Simulation summary

Crystal, Symmetry, Theory, Remark, Mixing enthalpy with respect to Cmc21 Ag₂GeS₃ and Cmc21 Ag₂CS₃ [meV atom⁻¹]
Ag4GeCS6, Cm, LDA, doubtful: it includes the strain energy of another functional's geometry, 72.70